First-principles data

UCo2Ni2In (C2221) by HSE06 → D(E) averaged from about 0.4 eV below to about 0.4 eV above E_F 0.479 states/eV per atom
monoclinic Hg1 Pb1 Te2 (C2/m, monoclinic), -2.4% biaxial (010) strain at constant perpendicular cell length by PBEsol → D(E) averaged from about 0.4 eV below to about 0.4 eV above E_F 0.315 states/eV per atom, energy relative to the unstrained structure 13.05 meV per atom, avg. in-plane stress (+ = tension) -3.038 GPa
monoclinic Mo10 W1 (C2/m, monoclinic) by HSE06 → D(E) averaged from about 0.4 eV below to about 0.4 eV above E_F 0.451 states/eV per atom
rhombohedral Mn3 S4 Sc1 (R3̄m, rhombohedral) by r2SCAN → D(E) averaged from about 0.4 eV below to about 0.4 eV above E_F 0.346 states/eV per atom, highest spin magnetic moment among all atomic sites 4.177 μ_B
monoclinic N2 Nb1 Ta1 (Pm, monoclinic), Pm ordered phase, 42% dissimilar pairs by r2SCAN → D(E) averaged from about 0.4 eV below to about 0.4 eV above E_F 0.117 states/eV per atom, energy relative to the Pmm2 ordering with 25% unlike pairs -0.326 meV per atom
monoclinic Lu1 Mg3 N3 O3 Ti2 (C2/m, monoclinic) by r2SCAN+D3(BJ) → D(E) averaged from about 0.4 eV below to about 0.4 eV above E_F 0.290 states/eV per atom
hexagonal Fe3 Sn1 U2 (P6₃/mmc, hexagonal) by r2SCAN (remark: doubtful) → D(E) averaged from about 0.4 eV below to about 0.4 eV above E_F 1.159 states/eV per atom, electron spin polarization in an energy window around E_F -37.51 %, highest spin magnetic moment among all atomic sites 2.155 μ_B
hexagonal Al1 Fe3 Ge2 (P6/mmm, hexagonal), non-spin-polarized by PBEsol+SOC → D(E) averaged from about 0.4 eV below to about 0.4 eV above E_F 1.554 states/eV per atom, relative energy vs. the run started from ferromagnetic order 228.7 meV per Fe atom
hexagonal Au9 In1 Sn2 (P6̄m2, hexagonal) by PBEsol → D(E) averaged from about 0.4 eV below to about 0.4 eV above E_F 0.322 states/eV per atom
RuGe2 (I4/mcm) by PBEsol → D(E) averaged from about 0.4 eV below to about 0.4 eV above E_F 0.533 states/eV per atom, G_VRH 82.04 GPa, Young's modulus (Voigt–Reuss–Hill average) 212.4 GPa, C11 292.5 GPa, C12 113.4 GPa, C13 108.2 GPa
orthorhombic Mo9 Ta2 Ti1 (Immm, orthorhombic) by PBEsol → D(E) averaged from about 0.4 eV below to about 0.4 eV above E_F 0.544 states/eV per atom, G_VRH 111.5 GPa, Young's modulus (Voigt–Reuss–Hill average) 292.0 GPa, Poisson's ratio (Voigt–Reuss–Hill average) 0.309, longitudinal sound velocity v_l (polycrystalline) 5.985 km/s, transverse elastic wave velocity in the polycrystal 3.145 km/s
cubic Np3 Se4 (I4̄3d, cubic) by LDA → D(E) averaged from about 0.4 eV below to about 0.4 eV above E_F 2.706 states/eV per atom, electron spin polarization in an energy window around E_F 92.13 %, highest spin magnetic moment among all atomic sites 3.755 μ_B
trigonal Ba3 Fe2 O9 Sc1 (P3̄m1, trigonal) by r2SCAN → D(E) averaged from about 0.4 eV below to about 0.4 eV above E_F 0.212 states/eV per atom, electron spin polarization in an energy window around E_F 39.74 %, highest spin magnetic moment among all atomic sites 3.074 μ_B
monoclinic Co1 Fe1 Ni5 Pd4 (Cm, monoclinic) by BEEF-vdW → D(E) averaged from about 0.4 eV below to about 0.4 eV above E_F 1.080 states/eV per atom, electron spin polarization in an energy window around E_F -63.04 %, highest spin magnetic moment among all atomic sites 2.917 μ_B
trigonal Al3 As2 B3 Sb4 (P3m1, trigonal), biaxial ε_∥ = -1.6%, (0001) plane by LDA → D(E) averaged from about 0.4 eV below to about 0.4 eV above E_F 0.142 states/eV per atom
NbNiSi (Pnma) by vdW-DF-cx → D(E) averaged from about 0.4 eV below to about 0.4 eV above E_F 0.622 states/eV per atom